Calculated properties

Within r2SCAN, Rb3Ag (P21/m) (spin-orbit: if heavy) is found to have a r2SCAN logarithmically averaged phonon energy ħω_log, with the spin-orbit coupling correction if any of 3.5 meV and a λ × mean-squared phonon energy of 3 meV².

Within r2SCAN, A15 Ti3Au is found to have a current spin polarization (I_maj − I_min)/(I_maj + I_min) of 0.00 %, a lowest plasma frequency ω_p along any direction of 2.56 eV, a max. eigenvalue of the ω_p tensor of 2.56 eV, a ρ × λ of 17.5 10⁻¹⁶ Ω m², a ρλ along the best axis of 17.5 10⁻¹⁶ Ω m² and a ρλ along the worst axis of 17.5 10⁻¹⁶ Ω m².

Within r2SCAN, FeCoB(031) surface (Fmmm) is found to have a vacuum work function of 4.73 eV.

InAs2Se2 (R-3m) was studied in rev-vdW-DF2, where its magnetic moment per atom equals 0.00 μ_B/atom.

Ca5Ga2Sb6 (Pbam) was studied in r2SCAN, where its atomic volume equals 29.2 Å³/atom.

Within r2SCAN, Ra2YBiO6(210) surface (Fm-3m) is found to have an E_surf of 1.44 J m-2.

Within r2SCAN, CaO2 (C2/c) is found to have an atomic volume of 12.3 Å³/atom.

BaLaScZrO6 (Pmc21) was studied in r2SCAN, where its modulus of rigidity equals 86 GPa and its Young's modulus of elasticity equals 219 GPa.

Within HSE06, Ca2PbZr3O9 (Pnma) is found to have a computed smallest direct gap of 4.61 eV.

Pr2O2S (P63/mmc) was studied in r2SCAN+rVV10, where its lattice thermal conductivity along the most conductive direction at 300 K (BTE, r2SCAN) equals 16.66 W/m-K.

TlRh5S8 (P-1) (temperature: 600, bands: hse06, carriers: holes, doping: 19) was studied in strained cells' stresses (r2SCAN), where its longitudinal elastic constant supplied to AMSET equals 119 GPa.

Y2O2Te (C2/c) was studied in r2SCAN, where its computed band gap E_g equals 1.90 eV.